| Crystal | Case | Theory | Remark | Result |
|---|---|---|---|---|
| clean m-ZrO2(-111) | B atom (in B2H6; bonded to 3 H, and to O of the surface) of reacted B2H6 (rearranged), coverage 0.75 per nm² | r2SCAN ΔSCF on r2SCAN+rVV10 geometries | its lab check passed, but had no case like this; other products may be lower | B 1s BE (vs. E_vac of the adsorbate-free surface, one-point calibration to experiment) 195.44 eV |
| bare Mo(110) | B atom (in BCl; bonded to Cl, and to 4 Mo of the surface) of reacted BCl3 (split into BCl (on Mo) and 2 × Cl (on Mo)), coverage 0.89 per nm² | r2SCAN ΔSCF on r2SCAN+rVV10 geometries | its lab check passed, but had no case like this; other products may be lower | B 1s binding energy (referenced to the Fermi level, calibrated to one measured line) 188.39 eV |
| gaseous triethylborane (BEt3) | B atom (bonded to 3 C), isolated molecule | PBEsol ΔSCF on r2SCAN+rVV10 geometries | - | B 1s core ionization energy (vacuum-level reference, calibrated using one measured peak) 195.54 eV; EB(B 1s) − EB(B 1s of B bonded to 3 Cl in gas-phase BCl3) -4.44 eV |
| amorphous Si3N4 (NH2: 4.3 nm⁻², NH: 4.3 nm⁻²) | B atom (bonded to 3 F, and to N of the surface) of intact adsorbed BF3, coverage 0.86 per nm² | PBEsol ΔSCF on r2SCAN+rVV10 geometries | its lab check passed, but had no case like this; one small patch, and a learned potential made the glass; the surface is metastable, as it has a lower form | B 1s BE (vs. E_vac of the adsorbate-free surface, one-point calibration to experiment) 197.85 eV |
| hydroxyl-terminated α-Al2O3(0001) at a bridging OH coverage of 15.3 nm⁻² | B atom (in B2H5; bonded to 3 H and B, and to O of the surface) of the adsorbed product of the step O-H* + B2H6 → O-B2H5* + H2, coverage 0.73 per nm² | PBEsol ΔSCF on r2SCAN+rVV10 geometries | its lab check passed, but had no case like this; the product may have lower forms | B 1s BE (vs. E_vac of the adsorbate-free surface, one-point calibration to experiment) 195.90 eV |
| (2×2) phase of fcc-site O on Ir(111) at 1/4 ML coverage | B atom (bonded to 3 F, and to O of the surface) of intact adsorbed BF3, coverage 0.98 per nm² | PBEsol ΔSCF on r2SCAN+rVV10 geometries | its lab check passed, but had no case like this; a bond of the surface opens | B 1s binding energy (referenced to the Fermi level, calibrated to one measured line) 192.40 eV |
| clean m-HfO2(-111) | B atom (in B2H6; bonded to 4 H, and to Hf of the surface) of reacted B2H6 (rearranged), coverage 0.76 per nm² | r2SCAN ΔSCF on r2SCAN+rVV10 geometries | its lab check passed, but had no case like this; other products may be lower | B 1s BE (vs. E_vac of the adsorbate-free surface, one-point calibration to experiment) 193.59 eV |
| dehydrated amorphous SiO2 with strained, exposed Si sites and 1.4 free OH/nm² | B atom (in BF2; bonded to 2 F, and to O of the surface) of reacted BF3 (split into BF2 (on O) and F (on Si)), coverage 0.69 per nm² | PBEsol ΔSCF on r2SCAN+rVV10 geometries | its lab check passed, but had no case like this; one small patch, and a learned potential made the glass; the surface is metastable, as it has a lower form; other products may be lower | B 1s BE (vs. E_vac of the adsorbate-free surface, one-point calibration to experiment) 200.77 eV |